{"formula": "Ta4O", "sg": "I4/mmm", "case": "(111) surface", "xc": "GGA-PBEsol", "surface formation energy [J/m2]": 2.21}
{"formula": "orthorhombic GaGe2Li3", "sg": "Cmcm", "case": "(112)-oriented surface", "xc": "r²SCAN+rVV10", "surface formation energy [J/m2]": 0.65}